First-principles data

At the r²SCAN level, In$_{5}$N$_{2}$Sb$_{3}$ (space group Imm2) shows an E$_{f}$ of 0.03 eV atom⁻¹.

According to HSE03, Pt$_{3}$In (space group I4/mmm) ([110] axis strained uniaxially by +1.6%) has a calculated E$_{g}$ of 0.00 eV. Experiment gives unstrained Pt3In (Cu3Au type, Pm-3m) a band gap of 0 eV (a metal, no gap).

At the BEEF-vdW level, Cs$_{2}$CrF$_{2}$I$_{4}$ (space group I4/mmm) shows a V/N of 41.0 Å^3/atom.

At the AM05 level, Mo3Al4 (space group I4/mmm) shows a density of states N(E) averaged over approximately E$_{F}$ ± 0.2 eV of 0.699 states/eV per atom.

According to GW (G0W0@PBEsol), MoTe2 (space group P-6m2) (at 2 GPa) has a calculated E$_{g}$ of 0.92 eV. Measurements on MoTe2 (phase not stated) at ambient pressure find a band gap of 1.0 eV (approximate).

According to vdW-DF2, Ir$_{2}$Ni (space group Pnma) has a density of states N(E) averaged over approximately E$_{F}$ ± 0.4 eV of 1.368 states/eV per atom.

At the GGA-PBEsol level, Zr$_{4}$Ti$_{4}$CdAg$_{3}$ (space group I4mm) shows a V/N of 18.7 Å^3/atom.

At the HSE06@PBE level, a 2D slab of Sn$_{3}$S$_{4}$Se$_{2}$ (ε$_{biax}$ = +0.75% in plane) shows a calculated E$_{g}$ of 1.74 eV.

At the r²SCAN level, Rb$_{2}$CdSnTe$_{4}$ (space group I-42m) shows an elastic Debye temperature θ$_{D}$ of 140.9 K.

According to LDA+SOC, WAl$_{5}$ (space group R32) (ε$_{biax}$ = -2% in the (10-10) plane) has a density of states N(E) averaged over approximately E$_{F}$ ± 0.2 eV of 0.245 states/eV per atom, a ΔE vs. the undeformed cell of 11.51 meV atom⁻¹ and a mean in-plane stress σ$_{∥}$ (positive = tensile) of -6.258 GPa.

According to LDA, HfTi2C2 (space group P3m1) has a density of states N(E) averaged over approximately E$_{F}$ ± 0.2 eV of 0.395 states/eV per atom.

According to WC, LiMnAu$_{2}$ (space group Fm-3m) has a density of states N(E) averaged over approximately E$_{F}$ ± 0.2 eV of 0.470 states/eV per atom, a mean Fermi speed of 7.431 10⁵ m/s, a spin polarization P close to the Fermi level of -33.30 % and a maximum local spin moment of 3.744 Bohr magnetons.

According to GGA-PBEsol, Au$_{4}$Ag$_{3}$CdIn (space group P1) has a density of states N(E) averaged over approximately E$_{F}$ ± 0.4 eV of 0.281 states/eV per atom.

At the WC level, Be$_{2}$Ge (space group Fm-3m) shows a density of states N(E) averaged over approximately E$_{F}$ ± 0.2 eV of 0.099 states/eV per atom.

At the GGA-PBEsol level, ZrPd6Ga (space group Cmmm) (Cmmm order) (remark: doubtful: it relaxed to a cell whose proportions differ from the given one's by over 8%) shows a density of states N(E) averaged over approximately E$_{F}$ ± 0.4 eV of 0.506 states/eV per atom and a total-energy difference E − E(ordered P4/mmm) of 29.88 meV atom⁻¹.

According to SOGGA, Hf2Au4Cd3 (space group P-3m1) has a density of states N(E) averaged over approximately E$_{F}$ ± 0.2 eV of 0.404 states/eV per atom.